We ran DFT (r2SCAN) on ZrAgInSn (Pmmm, no. 47) and found that its optical reflectivity R at 450 nm is 54 %, its optical reflectivity R at 550 nm is 55 %, its optical reflectivity R at 633 nm is 56 % and its optical reflectivity R at 650 nm is 56 %.